Compound; Space group; System; Functional; Remark; Result; measured
Sc4C3P; R-3m, rhombohedral; -; DFT-r2SCAN; -; energy of formation -0.7 eV/atom; -
silver thioaluminate; Pna21, orthorhombic; ε_[001] = +3%, uniaxial; HSE12s; -; mean electron mass 0.24 m_e; -
Ba2HgBi2; Ibam, orthorhombic; -; SevenNet-l3i5 (machine-learned potential); -; energy of formation -0.7 eV/atom; -
Hf2RePt; P4/mmm, tetragonal; -; PET-OMAD-S (machine-learned potential); -; "shear modulus (Hill average) 84.44 GPa; Young's modulus (Hill average) 221.2 GPa; elastic constant C11 306.0 GPa; elastic constant C12 145.5 GPa; elastic constant C13 137.5 GPa; elastic constant C33 290.0 GPa"; -
HgCdTeSe; P4/mmm; -; DFT-r2SCAN; -; "density 8.332 g/cm³; mean distance to the nearest neighbour 2.936 Å; lattice constant a 4.151 Å; lattice constant c 6.008 Å; mean distance from the Hg site to its 6 nearest neighbours 2.958 Å"; -
Bi3SbTe6; R-3m, rhombohedral; 0% unlike-species pairs, R-3m ordering; GFN1-xTB (tight binding); -; energy relative to the R3m order 21.41 meV/atom; -
In3Al3Sb4As2; P3m1, trigonal; -; MVS; -; calculated smallest direct gap 0.616 eV; -
MgBeSnPbAs4; P1, triclinic; -; DFT-HSE06; doubtful: it includes the strain energy of another functional's geometry; energy relative to the I-4 order -6.063 meV/atom; -
Sr2PtCd; R3m; -; DFT-r2SCAN; -; calculated band gap 0.0 eV; -
cadmium dolomite (Mg0.5Cd0.5CO3); -; ε_[11-20] = -4.5%, uniaxial; HSE06+BSE; -; "binding energy of the lowest direct exciton 1.981 eV; energy of the lowest bright exciton 5.623 eV; refractive index at 589 nm with excitons 1.808"; -
ordered PbSn3Se3.5S0.5; Cm, monoclinic; -; DFT-HSE06; -; energy of formation -0.5 eV/atom; -
B6PBi3Sb2; P3m1, trigonal; ε_[1-100] = +1.6%, uniaxial; DFT-r2SCAN; -; calculated band gap 0.0 eV; -
VPd4Au3; Fmmm, orthorhombic; -2% isotropic strain within the (001) plane; DFT-PBEsol; -; calculated band gap 0.0 eV; -
Fe4Pt3Pd2; C2/m, monoclinic; -; EAM (force field); -; volume 13 Å³/atom; -
germanium disulphide; I-42d, tetragonal; +2% isotropic strain within the (100) plane; DD-RSH-CAM; -; calculated band gap 4.5 eV; unstrained GeS2 (phase not stated): band gap = 3.4 eV
Cu2CoTiSe4; I-42m; -; DFT (LDA); -; net moment 0.4 μB/atom; -